First-principles data

Zn(OH)I (space group Cc) by DD-r2SCANH with spin-orbit coupling → calculated energy gap 5.36 eV
NiSbAs (space group Cc) by DFT-r2SCAN → E_f -0.09 eV/atom
orthorhombic Y3Ge5 by DFT-r2SCAN → calculated density 6.08 g cm⁻³, decomposition energy ΔEd (compound minus competing phases) -15 meV atom⁻¹, atomisation energy per atom 4.74 eV/atom, N(EF) 0.35 per eV per atom
AcCu2Ag3 (space group P6/mmm) by DFT-r2SCAN → atomic volume 19.7 A^3/atom
Na3VO4 (space group Pmn21), gap: G0W0 by the Bethe-Salpeter equation (on r2SCAN's bands) → S1 exciton binding energy (BSE) 3.389 eV, energy of the first bright exciton relative to the lowest singlet exciton 367 meV, E(first non-dark singlet) − E(S1) 367 meV, total oscillator strength of the lowest bright exciton 0.22 per nm³, oscillator strength f of the lowest-energy bright exciton, maximized over light polarization 0.7 per nm³, exciton singlet–triplet splitting 342.2 meV
Na2PdAs2 (space group Cmcm) by DFT-r2SCAN → atomic volume 22.8 A^3/atom
AcInSb2 (space group Cmcm) by DFT-r2SCAN → magnetization M 0.00 μ_B/atom
ThCl2 (space group R-3m) by r2SCAN+rVV10 → E_f -2.12 eV/atom